Simulation summary

Crystal & Space group & System & Theory & Remark & H − H$_{rutile}$ [meV per atom] \\
\hline
SiO2 & P3221 & at 9 GPa & PBE+D3(BJ) & doubtful: it includes the strain energy of another functional's geometry & 150.1 \\